Simulation summary

Formula  Symmetry  Case  Method  Remark  Result
AuCuIn2Bi4  P3m1  -1% biaxial strain in the (0001) plane  DFT-LDA  -  DOS near EF (about ±0.2 eV) 0.474 states/eV per atom
YAsTe  Pnma  +1.5% shear strain between [001] and [100]  GGA-PBEsol  -  n(589 nm) 2.838; n(193 nm) 1.306; k at 193 nm 2.280
RuIr3  Pm-3m, #221  -  MS2  doubtful  mean carrier speed at the Fermi energy 6.848 10⁵ m/s
Ta2MoOs  Fm-3m, #225  +4.5% (111) biaxial strain  revTPSS  -  DOS near EF (about ±0.2 eV) 0.247 states/eV per atom; mean carrier speed at the Fermi energy 4.572 10⁵ m/s
Ni9AlSn2  P4/mmm, #123  -  MACE-MPA-0 (machine-learned potential)  -  lowest Γ-point phonon frequency excluding acoustic modes (imaginary reported as negative) 90.14 cm⁻¹
Ti3VN4  Cmmm  -0.75% biaxial strain in the (001) plane  PET-OMAD-S (machine-learned potential)  -  energy difference ΔE with respect to the unstrained lattice 1.644 meV/atom; direction-averaged in-plane stress σip (positive for tension) -3.868 GPa
C18H10S4  P-1  at 2 GPa  r2SCAN+D3(BJ)  -  longest S–neighbour distance in the first coordination sphere 1.749 Å; volume change -11.66 %
PtPd2Al  Fmmm, #69  under uniaxial strain of +1% in the [100] direction  r2SCAN meta-GGA  -  longest Pd–neighbour distance in the first coordination sphere 3.061 Å; avg. transverse strain εT -0.464 %
Si7Ge2Sn5  R3m, #160  pressurized to 3 GPa  GW (G₀W₀@r2SCAN)  -  calculated band gap 0.61 eV
SrCaSb4O8  Cm, #8  -  DD-RSH-CAM  -  optical absorption threshold at 10 per micron 5.194 eV; 589 nm reflectivity 10.66 %; n(589 nm) 1.970; k at 589 nm 0.000; n(193 nm) 2.325; k at 193 nm 0.787
WSSe  P3m1, #156  +1.5% (0001) biaxial strain  PET-OMat-S+D3(BJ) (machine-learned potential)  -  volume per atom 19.1 Å³/atom
GaAl2Se3  C2/m, #12  -  rev-vdW-DF2  -  hole conductivity effective mass (directional harmonic mean) 0.629 m0
MgVO3  Cmcm, #63  ε_biax = +2.4% in the (100) plane, all other strains zero  TASK  -  magnetic moment per atom 0.20 μ_B/atom
SiCl4  I-43m, #217  -  DFT-LDA  -  single-crystal elastic constant C11 6.79 GPa; single-crystal elastic constant C12 8.03 GPa; single-crystal elastic constant C44 7.48 GPa
Pt2Ni3In4  P3m1, #156  -  r2SCAN+rVV10  -  volume per atom 17.3 Å³/atom
Rb2TlAuH6  Fm-3m, #225  -  PET-MAD-S 1.6 (machine-learned potential)  without LO-TO splitting  top zone-centre optical mode 1210 cm⁻¹
In2B3N5  I-4m2, #119  pressurized to 2 GPa  LAK  -  volume per atom 9.2 Å³/atom
HfVSe2Te2  P3m1, #156  pressurized to 1.5 GPa  DFT-LDA  -  magnetic moment per atom 0.19 μ_B/atom
ZrTi4S10  P-3m1  -  r2SCAN+D3(BJ)  -  bulk modulus B0 42 GPa
Sr3RuSe6  R-3c, #167  -  r2SCAN meta-GGA  -  volume per atom 25.5 Å³/atom
Hf3Ti3CoSb2  P-62m, #189  in the Hf3Zr3CoSb2 lattice  GGA-PBEsol  -  bulk modulus B0 87 GPa
Cs2Se5  C2/m, #12  -  HSE06 hybrid DFT  -  lowest Γ-point phonon frequency excluding acoustic modes (imaginary reported as negative) -26.67 cm⁻¹
chalcopyrite AgTlTe2  -  -  r2SCAN meta-GGA  -  Voigt–Reuss–Hill shear modulus 12.42 GPa; VRH Young's modulus 33.59 GPa; single-crystal elastic constant C11 47.12 GPa; single-crystal elastic constant C12 33.25 GPa; single-crystal elastic constant C13 33.19 GPa; single-crystal elastic constant C33 47.91 GPa
Mg2ZrSnO6  R3, #146  -  rigid-ion Morse (force field)  -  lowest Γ-point phonon frequency excluding acoustic modes (imaginary reported as negative) 195.3 cm⁻¹
C4H8N10O8  P-1  -  HSEsol  -  calculated Eg (direct) 3.791 eV
TiHf2TaO8  C222  -  SOGGA11  not the ground state  calculated band gap 0.00 eV
Bi3SbSeTe5  R3m, #160  pressurized to 0.5 GPa  r2SCAN+D3(BJ)  -  volume per atom 32.8 Å³/atom
Fe7Co2  P-3m1, #164  +1.5% (0001) biaxial strain  optPBE-vdW  -  volume per atom 11.8 Å³/atom
LaPtAlGe  Cmcm  +1% uniaxial strain along [010]  r2SCAN meta-GGA  -  length of lattice vector a 4.340 Å; unit-cell edge length b 18.16 Å; c lattice constant 4.284 Å; mass density 8.530 g/cm^3; nearest-neighbor distance averaged over all atoms 2.686 Å; minimum first-shell distance around Ge 2.479 Å
Cd4STe3  P3m1, #156  -  HSE12  -  calculated band gap 1.39 eV
Co2Ni2GaSb  P-6m2, #187  -  r2SCAN meta-GGA  -  DOS near EF (about ±0.2 eV) 0.882 states/eV per atom
Sc2InGaN4  Ima2, #46  -  GGA-PBEsol  -  E − E(Amm2 ordering) -15.70 meV/atom